Computed values

When YHg (Pm$\bar{3}$m, no. 221) is calculated with DFT-r2SCAN, the Raman scattering efficiency S of the strongest mode is 0 ×10⁻⁹ per cm per sr and the combined scattering efficiency of all Raman-active modes is 0 ×10⁻⁹ per cm per sr.

We ran DFT-r2SCAN on Gd$_3$AlO (Pm$\bar{3}$m, no. 221) and found that its Raman scattering efficiency S of the strongest mode is 0 ×10⁻⁹ per cm per sr and its combined scattering efficiency of all Raman-active modes is 0 ×10⁻⁹ per cm per sr.